Task: estimate the HSE06 on r²SCAN+rVV10 geometries result for Sc-substituted polar orthorhombic HfO₂ with Sc on 6.25% of cation sites and 1.56% of the O sites vacant to compensate it ((111) film, biaxial strain ε = -2%, one quasi-random cation arrangement in a Hf₃₀Sc₂O₆₃ cell) (remark: not checked against measurements).
Answer: theoretical energy band gap (counting any defect levels) 5.01 eV

Task: estimate the r2SCAN result for rock salt Zn0.67Mg0.33O with Ti on 4.17% of the cation sites and compensating vacancies on 4.17% of the cation sites (stress-free, one quasi-random Zn28Mg16Ti2O48 cell) (remark: the same calculation in HSE06 missed its lab check).
Answer: theoretical energy band gap (counting any defect levels) 2.54 eV

Task: estimate the rev-vdW-DF2 with spin-orbit coupling result for parallel-stacked bilayer GaS in the AbbA BccB configuration (out-of-plane pressure of 8 GPa, stacking labeled bottom to top, anions in uppercase) (remark: not checked against measurements).
Answer: theoretical energy band gap 1.61 eV

Task: estimate the HSE06 on r²SCAN+rVV10 geometries result for polar orthorhombic (Pca21) HfO2 with La on 6.25% of the cation sites and P on 6.25% of the cation sites (stress-free, one quasi-random Hf28La2P2O64 cell, uniform polarization reversal through the tetragonal structure) (remark: the polar phase is strongly distorted; the tetragonal structure is no minimum here, so the path may pass by others).
Answer: theoretical energy band gap (at the transition state) 5.82 eV

Task: estimate the HSE06 on r²SCAN+rVV10 geometries result for zb-GaN:Cr with Cr on 25% of cation sites (fully relaxed Ga₃₆Cr₁₂N₄₈ supercell, one special quasi-random structure) (remark: this method missed its lab check).
Answer: theoretical energy band gap (counting any defect levels) 0.93 eV

Task: estimate the HSE06 on r²SCAN+rVV10 geometries result for wz-BeO with a cation-site Mg concentration of 41.7% (fully relaxed, one Be₂₈Mg₂₀O₄₈ SQS, lowest unconstrained polarization switching pathway found for 48 f.u.) (remark: the saddle is unconfirmed).
Answer: theoretical energy band gap (at the transition state) 6.10 eV

Task: estimate the HSE06 result for polar o-HfO₂ co-doped with cation-site Y (3.12%) and anion-site H (1.56%) (fully relaxed Hf₃₁YO₆₃H supercell, one special quasi-random structure) (remark: not checked against measurements).
Answer: theoretical energy band gap (counting any defect levels) 6.01 eV

Task: estimate the r²SCAN+rVV10 result for wurtzite-type GaN with strontium substituted on 12.5% and hafnium on 12.5% of the cation sites (fully relaxed Ga₃₆Sr₆Hf₆N₄₈ supercell, one special quasi-random structure) (remark: the same calculation in HSE06 missed its lab check).
Answer: theoretical energy band gap (counting any defect levels) 1.16 eV

Task: estimate the rev-vdW-DF2 with spin-orbit coupling result for a bilayer of GaSe-type Ga2SSe (S-Ga-Ga-Se from the bottom) on GaSe in AbbA CaaC stacking (stacking listed bottom to top, anions in uppercase, layers strained to a common in-plane lattice constant) (remark: not checked against measurements).
Answer: theoretical energy band gap 1.36 eV

Q: What does HSE06 on r²SCAN+rVV10 geometries give for Na+In co-substituted rocksalt ZnO (cation-site fractions: 25% Na, 25% In) (fully relaxed Zn₂₄Na₁₂In₁₂O₄₈ supercell, one special quasi-random structure) (remark: this method missed its lab check)?
A: The theoretical energy band gap (counting any defect levels) is 2.78 eV.

Q: What does HSE06 on r²SCAN+rVV10 geometries give for layered hexagonal (held flat) GaN with Li on 4.17% of the cation sites and Ti on 8.33% of the cation sites (stress-free, one quasi-random Ga42Ti4Li2N48 cell) (remark: this method missed its lab check)?
A: The theoretical energy band gap (counting any defect levels) is 2.74 eV.

Task: estimate the HSE06 on r²SCAN+rVV10 geometries result for a bilayer of BiTeBr (Te-Bi-Br from the bottom) in AbC AbC stacking (stacking listed bottom to top, anions in uppercase) (remark: not checked against measurements).
Answer: theoretical energy band gap 1.43 eV